Calculated properties

formula & symmetry & system & theory & hole mobility at 300 K (mean over directions) [cm²/(V s)] & hole mobility at 300 K (in the strained plane, on average) [cm²/(V s)] & hole mobility at 300 K (normal to the strained plane) [cm²/(V s)] \\
\hline
Ti2Pt2GeSi & P-4m2 & -2.4% biaxial strain in the (001) plane & PBEsol on HSE06 bands + spin-orbit coupling & 126.5 & 134.6 & 110.5 \\